First-principles data

[r2SCAN meta-GGA] Ga2 Ni4 V1 Zr1 in P4/mmm: density = 8.304 g/cm³, mean distance to the nearest neighbour = 2.516 Å, mean distance from V to its 8 nearest neighbours = 2.469 Å, mean distance from Zr to its 8 nearest neighbours = 2.658 Å
[r2SCAN meta-GGA] V2Zn3HgGa2 in Fmmm: density = 8.991 g/cm³, mean distance to the nearest neighbour = 2.708 Å, lattice constant a = 7.626 Å, lattice constant b = 7.694 Å, lattice constant c = 8.034 Å, mean distance from Zn to its 12 nearest neighbours = 2.753 Å
[r2SCAN meta-GGA] Ag1 Au3 Ti2 in Imma: density = 12.87 g/cm³, mean distance to the nearest neighbour = 2.756 Å, lattice constant a = 4.720 Å, lattice constant b = 4.722 Å, lattice constant c = 18.41 Å, mean distance from Ag to its 12 nearest neighbours = 2.975 Å
[HSE06 hybrid DFT] Nb2 O5 in C2/m: density = 3.573 g/cm³, mean distance to the nearest neighbour = 1.843 Å, lattice constant a = 8.447 Å, lattice constant b = 6.668 Å, lattice constant c = 5.717 Å, β of the conventional cell = 129.9 ° [measured: Nb2 O5 (phase not stated): density 4.47 g/cm³ (given as specific gravity)]
[r2SCAN meta-GGA] Ba2 Ca1 O12 Sr1 Ti4 in I4mm: density = 5.292 g/cm³, mean distance to the nearest neighbour = 2.079 Å, lattice constant a = 5.566 Å, lattice constant c = 15.91 Å, mean distance from Sr to its 12 nearest neighbours = 2.759 Å, mean distance from Ca to its 12 nearest neighbours = 2.752 Å
[r2SCAN meta-GGA] F7 Ga2 Rb1 in Cmmm: density = 4.705 g/cm³, mean distance to the nearest neighbour = 2.009 Å, lattice constant a = 6.119 Å, lattice constant b = 10.78 Å, lattice constant c = 3.832 Å, mean distance from Ga to its 7 nearest neighbours = 1.990 Å
[r2SCAN meta-GGA] Ag2 Au1 Sn1 in Cmcm: density = 11.31 g/cm³, mean distance to the nearest neighbour = 2.839 Å, lattice constant a = 3.126 Å, lattice constant b = 10.89 Å, lattice constant c = 9.174 Å, mean distance from Au to its 8 nearest neighbours = 2.886 Å
[r2SCAN meta-GGA] Au4 Cd4 Ti5 Zr3 in Pm: density = 9.589 g/cm³, mean distance to the nearest neighbour = 2.827 Å, lattice constant a = 6.391 Å, lattice constant b = 3.328 Å, lattice constant c = 14.25 Å, β of the conventional cell = 90.13 °
[r2SCAN meta-GGA] Ca2 O4 Pd1 in Fd-3m: density = 4.157 g/cm³, mean distance to the nearest neighbour = 2.089 Å, lattice constant a = 9.286 Å, mean distance from Pd to its 4 nearest neighbours = 1.992 Å
[r2SCAN meta-GGA] ScInGaAlAs4 in Pm: density = 4.511 g/cm³, mean distance to the nearest neighbour = 2.512 Å, lattice constant a = 7.290 Å, lattice constant b = 4.137 Å, lattice constant c = 7.294 Å, β of the conventional cell = 111.5 °
[HSE06 hybrid DFT] Mg3ZnCd2S3Se3 in Cm: density = 3.886 g/cm³, mean distance to the nearest neighbour = 2.468 Å, lattice constant a = 15.23 Å, lattice constant b = 4.128 Å, lattice constant c = 9.800 Å, β of the conventional cell = 105.0 °
[r2SCAN meta-GGA] NbVCu4 in C2/m: density = 8.558 g/cm³, mean distance to the nearest neighbour = 2.524 Å, mean distance from Nb to its 12 nearest neighbours = 2.643 Å, mean distance from V to its 12 nearest neighbours = 2.633 Å